Simulation summary

[r2SCAN+rVV10] CdI2-type anhydrous magnesium chloride, absolute temperature 600 K: phonon frequency at which cumulative κ_lat reaches 50% of the total = 85 cm⁻¹, phonon frequency at which cumulative κ_lat reaches 90% of the total = 176 cm⁻¹